[DFT (LDA)] Ga2Al2SbPAs2 in Aem2 (remark: doubtful: it includes the strain energy of another functional's geometry): energy relative to the Fmm2 order = 8.690 meV/atom